First-principles data

DFT (LDA) predicts that LuScY2O6 (Cm, No. 8) (remark: doubtful: it includes the strain energy of another functional's geometry) has a ΔEf of -3.84 eV/atom.
LAK predicts that In3Ga2N2As3 (Cm, No. 8) (remark: doubtful: it includes the strain energy of another functional's geometry) has a ΔEf of -0.21 eV/atom.